First-principles data

compound	space group	theory	result
CsSrHgF6	Imma	HSE06	maximum absolute local magnetic moment on Hg (atomic-sphere integration) 0.35 μB; maximum absolute local magnetic moment on F (atomic-sphere integration) 0.17 μB
orthorhombic Al3PtLa	#62	r2SCAN	atomic volume 20.2 Å^3/atom